DFT-HSE06 gives an O vacancy near the interface of orthorhombic HfO2(100) on amorphous Al2O3 (5.9 Å into the orthorhombic HfO2 from interface 1, at a site bonded to 3 Hf) (remark: one site in one model; this method missed its lab check; includes rebonding) a 1D configuration coordinate offset ΔQ, charge states 0/-2 of 9.0 amu^½ Å. HISS gives N-site O complexed with Si-site B in beta-Si3N4 (N site type: 3 × Si at mean 1.74 Å, spin polarization 1 μB at q = -1 and 0 μB at q = -2, metastable minimum used for q = -2) (remark: one charge is never the lowest (negative U); the pair isn't bound at some charges) a mass-weighted lattice relaxation ΔQ between the -1 and -2 charge states of 1.92 amu^½ Å and a largest atomic displacement between the -1 and -2 charge states of 0.21 angstrom. DFT-HSE06 gives S on C's site next to interstitial H in 4H-SiC in P63mc (on the quasi-cubic site of C, net spin 0 μB at charge +3 and 1 μB at charge +2) (remark: it has rearranged away from the named sites; one charge is never the lowest (negative U); the pair isn't bound at some charges) a mass-weighted lattice relaxation ΔQ between the +3 and +2 charge states of 1.66 amu^½ Å and a largest atomic displacement between the +3 and +2 charge states of 0.99 angstrom. DFT-HSE06 predicts that a N interstitial in bixbyite In2O3 in Ia-3 (total magnetic moment 1 μB for q = +4 and 0 μB for q = +3, metastable configuration at q = +3) (remark: the same atoms are lower as another defect) has a mass-weighted lattice relaxation ΔQ between the +4 and +3 charge states of 3.27 amu^½ Å and a largest atomic displacement between the +4 and +3 charge states of 0.27 angstrom. HISS predicts that Zr on Si's site next to interstitial O in α-quartz SiO2 in P3221 (net spin 2 μB at charge +2 and 1 μB at charge +1) (remark: it has rearranged away from the named sites) has a mass-weighted lattice relaxation ΔQ between the +2 and +1 charge states of 8.43 amu^½ Å and a largest atomic displacement between the +2 and +1 charge states of 1.15 angstrom. DFT-r2SCAN predicts that an O vacancy defect complexed with Al-site Y in alpha-Al2O3 in R-3c (N↑ − N↓ equivalent to 0 μB at q = 0 and 1 μB at q = -1) has a mass-weighted lattice relaxation ΔQ between the 0 and -1 charge states of 1.91 amu^½ Å and a largest atomic displacement between the 0 and -1 charge states of 0.18 angstrom. HISS gives N-site S complexed with N-site F in GaN (N↑ − N↓ equivalent to 1 μB at q = +2 and 0 μB at q = +1) (remark: one charge is never the lowest (negative U); the pair isn't bound at some charges) a mass-weighted lattice relaxation ΔQ between the +2 and +1 charge states of 3.73 amu^½ Å and a largest atomic displacement between the +2 and +1 charge states of 0.46 angstrom. HISS predicts that O-site N complexed with O-site N in baddeleyite-type HfO2 (on O bonded to 3 Hf at 2.08 Å on average and O bonded to 3 Hf at 2.08 Å on average, magnetization 1 μB per cell at charge +3 and 2 μB per cell at charge +2, not the lowest-energy form at charge +2) (remark: it has rearranged away from the named sites) has a mass-weighted lattice relaxation ΔQ between the +3 and +2 charge states of 3.03 amu^½ Å and a largest atomic displacement between the +3 and +2 charge states of 0.35 angstrom. DD-r²SCAN predicts that an O vacancy defect complexed with Ga-site Be in beta-Ga2O3 (mean bond lengths 2.00 Å to the 6 O neighbours of the Ga site and 1.87 Å to the 3 Ga neighbours of the O site, net magnetization 1 μB at charge 0 and 0 μB at charge -1, metastable configuration of charge 0) (remark: one charge is never the lowest (negative U)) has a mass-weighted lattice relaxation ΔQ between the 0 and -1 charge states of 3.28 amu^½ Å and a largest atomic displacement between the 0 and -1 charge states of 0.25 angstrom. DD-r²SCAN predicts that interstitial O in m-ZrO2 (N↑ − N↓ equivalent to 1 μB at q = -1 and 0 μB at q = -2) (remark: one charge is never the lowest (negative U)) has a mass-weighted lattice relaxation ΔQ between the -1 and -2 charge states of 3.56 amu^½ Å and a largest atomic displacement between the -1 and -2 charge states of 0.38 angstrom. DD-r²SCAN predicts that Ge on Si's site next to Pt on Si's site in diamond cubic Si in Fd-3m (net spin 0 μB at charge +2 and 1 μB at charge +1) (remark: the pair isn't bound at some charges) has a mass-weighted lattice relaxation ΔQ between the +2 and +1 charge states of 2.15 amu^½ Å and a largest atomic displacement between the +2 and +1 charge states of 0.11 angstrom. HSE06+D3(BJ) gives near-interface V_O, amorphous SiO2 on 1L MoS2 (interface 2, depth 4.0 Å into a-SiO2, 2 silicon neighbors) (remark: one site in one model; one charge is only metastable; this method missed its lab check; includes rebonding) a 1D configuration coordinate offset ΔQ, charge states +2/+1 of 10.4 amu^½ Å. HISS gives O-site C in ZnO (N↑ − N↓ equivalent to 0 μB at q = +4 and 1 μB at q = +3) (remark: the same atoms are lower as another defect; one charge is never the lowest (negative U); an unsure charge correction) a mass-weighted lattice relaxation ΔQ between the +4 and +3 charge states of 6.30 amu^½ Å and a largest atomic displacement between the +4 and +3 charge states of 0.38 angstrom. DFT-HSE06 predicts that Hf-site Sn in zircon-type HfSiO4 (N↑ − N↓ equivalent to 1 μB at q = -1 and 0 μB at q = -2) (remark: one charge is never the lowest (negative U)) has a mass-weighted lattice relaxation ΔQ between the -1 and -2 charge states of 2.13 amu^½ Å and a largest atomic displacement between the -1 and -2 charge states of 0.12 angstrom. DFT-HSE06 gives Mg-site Pt in MgO (N↑ − N↓ equivalent to 2 μB at q = 0 and 1 μB at q = -1) a mass-weighted lattice relaxation ΔQ between the 0 and -1 charge states of 1.95 amu^½ Å and a largest atomic displacement between the 0 and -1 charge states of 0.23 angstrom. DFT-HSE06 predicts that an O vacancy near the interface of HfO2/SiO2 on the Si(110) substrate (in amorphous SiO2, 1.9 Å from interface 1 with the upper Si(110) face, site coordinated by 2 Si) (remark: one site in one model; one charge is only metastable; the defect moves or rebonds away from this site; not converged with the cell's size; this method missed its lab check; includes rebonding) has a 1D configuration coordinate offset ΔQ, charge states +2/0 of 24.7 amu^½ Å.